First-principles data

## Al1 Cu2 In1 S2 Se2 in P1, no. 1, titanium at the indium position, substituted fraction x = 1/4
PBEsol+SOC results
net spin magnetic moment per cell: 0.989 μB
largest atomic spin magnetic moment: 0.831 μB
magnitude of the largest atomic orbital magnetic moment: 0.029 μB

## Al3 As1 P2 in P-4m2, no. 115, neutral aluminum vacancy (site 4 of 4), 48-atom supercell
DFT-HSE06 results
remark: doubtful
net spin magnetic moment per cell: 0.500 μB
largest atomic spin magnetic moment: 0.052 μB

## C6 Cs2 Fe1 Mn1 N6 in I4/mmm, no. 139, phosphorus at the carbon position, substituted fraction x = 1/12
DFT-HSE06 results
remark: doubtful
net spin magnetic moment per cell: 1 μB
largest atomic spin magnetic moment: 1.048 μB

## tin oxide Sn3O4 in P21/c, no. 14, iron at the tin position (3-fold site), substituted fraction x = 1/12
LDA+U+SOC results
net spin magnetic moment per cell: 3.997 μB
largest atomic spin magnetic moment: 3.624 μB
magnitude of the largest atomic orbital magnetic moment: 0.155 μB